Simulation summary

At the HSE06 level, Sc5BiSe4 (Immm) (+1% biaxial strain in (001), no Poisson relaxation) shows a density of states within about 0.2 eV of the Fermi level of 0.471 states/eV per atom. At the AM05 level, Rh2Au (P-3m1) shows a density of states within about 0.2 eV of the Fermi level of 1.366 states/eV per atom and a mean Fermi velocity of 3.440 10⁵ m/s. At the r²SCAN level, TaMo3Ni2Co2 (Fmm2) shows a density of states within about 0.2 eV of the Fermi level of 0.717 states/eV per atom. According to PBEsol, Zr3Se5Te (R3) (-1.5% biaxial strain in the (0001) plane) has a density of states within about 0.2 eV of the Fermi level of 0.104 states/eV per atom. According to r²SCAN, Co3Si (Cmcm) has a density of states within about 0.2 eV of the Fermi level of 0.469 states/eV per atom, a spin polarisation near the Fermi level of -8.60 %, a largest spin moment on one atom of 1.873 μB and an energy relative to the P63/mmc structure of -84.33 meV/atom. According to OFR2, HfTiAsSb (P63mc) has a density of states within about 0.2 eV of the Fermi level of 0.661 states/eV per atom. According to optB86b-vdW, Pd2MnGa (Fm-3m) (at 20 GPa) (remark: doubtful: the average over energy may be far from the value at the Fermi level itself, and can even change the other way) has a density of states within about 0.2 eV of the Fermi level of 0.481 states/eV per atom and a spin polarisation near the Fermi level of -23.62 %. At the WC level, Ta5Rh (Cmmm) (+3% uniaxial strain along [100]) (remark: doubtful: the average over energy may be far from the value at the Fermi level itself, and can even change the other way) shows a density of states within about 0.2 eV of the Fermi level of 0.715 states/eV per atom. At the r²SCAN level, NbCu2 (Immm) shows a density of states within about 0.2 eV of the Fermi level of 0.429 states/eV per atom and a mean Fermi velocity of 4.775 10⁵ m/s. According to PBEsol+SOC, iron diboride (P6/mmm) has a density of states within about 0.2 eV of the Fermi level of 0.652 states/eV per atom, a largest spin moment on one atom of 0.566 μB and a largest orbital moment on one atom, in size of 0.016 μB. At the AM05 level, MoAgCl6 (R-3) (+2% uniaxial deformation along [1-100]) shows a density of states within about 0.2 eV of the Fermi level of 0.616 states/eV per atom, a spin polarisation near the Fermi level of 95.71 % and a largest spin moment on one atom of 0.847 μB. At the WC level, ScGe3 (Cmcm) shows a density of states within about 0.2 eV of the Fermi level of 0.347 states/eV per atom. According to r²SCAN, Fe2AlS2 (I4/mmm) has a density of states within about 0.2 eV of the Fermi level of 0.298 states/eV per atom. At the WC level, Cd3SnSe3Te (Amm2) shows a density of states within about 0.2 eV of the Fermi level of 0.153 states/eV per atom. According to r²SCAN, CoCu (Amm2) has a density of states within about 0.2 eV of the Fermi level of 0.606 states/eV per atom, a spin polarisation near the Fermi level of -51.15 % and a largest spin moment on one atom of 1.850 μB. According to PBEsol, Sr4GaSi3 (Pmm2) (+1% uniaxial deformation along [001]) has a density of states within about 0.2 eV of the Fermi level of 0.400 states/eV per atom, an energy relative to the unstrained cell of 0.476 meV/atom and a uniaxial stress, positive in tension of 0.523 GPa. At the HSE06 level, BaSn2 (P6/mmm) shows a density of states within about 0.2 eV of the Fermi level of 0.482 states/eV per atom. At the r2SCAN+rVV10 level, Au (R-3m) shows a density of states within about 0.2 eV of the Fermi level of 0.277 states/eV per atom and a mean Fermi velocity of 13.59 10⁵ m/s. At the LDA level, CoAgInSb (P2/m) shows a density of states within about 0.2 eV of the Fermi level of 0.626 states/eV per atom. At the rev-vdW-DF2 level, Co6ZnGe (P4/mmm) (ferromagnetic) shows a density of states within about 0.2 eV of the Fermi level of 1.217 states/eV per atom, a spin polarisation near the Fermi level of -62.21 % and a largest spin moment on one atom of 1.615 μB. According to mBEEF, PdNi2Si4 (R-3m) has a density of states within about 0.2 eV of the Fermi level of 0.262 states/eV per atom. At the r²SCAN level, BaPtSi3 (I4mm) (-3% isotropic strain within the (001) plane) shows a density of states within about 0.2 eV of the Fermi level of 0.292 states/eV per atom, an energy relative to the unstrained cell of 22.20 meV/atom and a mean in-plane stress, positive in tension of -6.252 GPa. At the r2SCAN+SOC level, SrCd2YTe4 (P2/m) shows a density of states within about 0.2 eV of the Fermi level of 0.503 states/eV per atom. According to LDA, PdAl3Bi3 (I4mm) (on the lattice of PdIn3Bi3) (remark: doubtful: a control may not isolate what it is meant to, or may not be quite as described) has a density of states within about 0.2 eV of the Fermi level of 0.576 states/eV per atom. According to r²SCAN, Au2In2Sb (P-3m1) (-1% biaxial strain in the (0001) plane) (remark: doubtful) has a density of states within about 0.2 eV of the Fermi level of 0.353 states/eV per atom. According to r²SCAN, La3LuPt4Sn2 (Amm2) has a density of states within about 0.2 eV of the Fermi level of 0.497 states/eV per atom. At the BLYP level, CeSn (Pm-3m) shows a density of states within about 0.2 eV of the Fermi level of 4.000 states/eV per atom, a mean Fermi velocity of 1.031 10⁵ m/s, a spin polarisation near the Fermi level of 67.22 % and a largest spin moment on one atom of 0.948 μB. At the r2SCAN+D3(BJ) level, Lu4AsTe3 (Cmmm) (at a pressure of 1.5 GPa) shows a density of states within about 0.2 eV of the Fermi level of 0.375 states/eV per atom. According to HSE06, GeMoSe3Te (Pm) (in the SnMoSe3Te lattice) has a density of states within about 0.2 eV of the Fermi level of 0.286 states/eV per atom. According to MVS, YSn2 (Cmcm) (+2.4% biaxial strain in (001), no Poisson relaxation) has a density of states within about 0.2 eV of the Fermi level of 0.412 states/eV per atom. According to LDA, GeSi2 (P6_222) has a density of states within about 0.2 eV of the Fermi level of 0.370 states/eV per atom. According to MS-B86bl, Ag4Hg5Al (P4/mmm) (on the lattice of Ag4Zn5Al) (remark: doubtful) has a density of states within about 0.2 eV of the Fermi level of 0.253 states/eV per atom.